DFT results

gaseous SiHClBrI, name: bromochloroiodosilane by binary-encounter-Bethe (BEB) theory on Hartree-Fock orbitals with an ωB97M-V threshold (remark: not checked against measurements) => total electron-impact ionization cross section at 10 eV 0.00214 Å², total electron-impact ionization cross section at 12 eV 0.651 Å², total electron-impact ionization cross section at 15 eV 2.81 Å², total electron-impact ionization cross section at 20 eV 6.69 Å², total electron-impact ionization cross section at 30 eV 11.4 Å², total electron-impact ionization cross section at 50 eV 14.6 Å²
gaseous CoI, name: cobalt monoiodide by binary-encounter-Bethe (BEB) theory on Hartree-Fock orbitals with an ωB97M-V threshold (remark: not checked against measurements; Hartree-Fock's electronic state may differ from DFT's) => total electron-impact ionization cross section at 10 eV 0.296 Å², total electron-impact ionization cross section at 12 eV 1.45 Å², total electron-impact ionization cross section at 15 eV 3.24 Å², total electron-impact ionization cross section at 20 eV 5.35 Å², total electron-impact ionization cross section at 30 eV 7.61 Å², total electron-impact ionization cross section at 50 eV 8.80 Å²
gaseous InCl2(PH3), name: dichloro(phosphine)indium by binary-encounter-Bethe (BEB) theory on Hartree-Fock orbitals with an ωB97M-V threshold (remark: not checked against measurements) => total electron-impact ionization cross section at 10 eV 0.273 Å², total electron-impact ionization cross section at 12 eV 0.697 Å², total electron-impact ionization cross section at 15 eV 2.75 Å², total electron-impact ionization cross section at 20 eV 6.35 Å², total electron-impact ionization cross section at 30 eV 10.8 Å², total electron-impact ionization cross section at 50 eV 14.3 Å²
gaseous LuMe3, name: trimethyllutetium by binary-encounter-Bethe (BEB) theory on Hartree-Fock orbitals with an ωB97M-V threshold (remark: not checked against measurements; Hartree-Fock's electronic state may differ from DFT's) => total electron-impact ionization cross section at 10 eV 0.455 Å², total electron-impact ionization cross section at 12 eV 1.28 Å², total electron-impact ionization cross section at 15 eV 2.97 Å², total electron-impact ionization cross section at 20 eV 6.36 Å², total electron-impact ionization cross section at 30 eV 10.5 Å², total electron-impact ionization cross section at 50 eV 13.6 Å²